Simulation summary

r²SCAN on HSE06 geometries run on AlN, (Zn_Al–Zn_Al) defect complex, charge +1, spin 3/2, about Cs symmetry, nucleus: Al with 4 N at 1.88 to 1.89 Å, 3.73 Å from the atom with the most spin, mean of 2 alike finished: quadrupole coupling eQVzz/h of ²⁷Al = -2.15 MHz, net spin on the atom (in its Voronoi cell) = 0.002 electrons